At the DFT (r2SCAN) level, an isolated Si impurity in permingeatite (Cu3SbSe4) (remark: it replaces Sb) shows an enthalpy of solution at saturation of 0.01 eV and a ΔV of -18.8 Å³ per solute atom.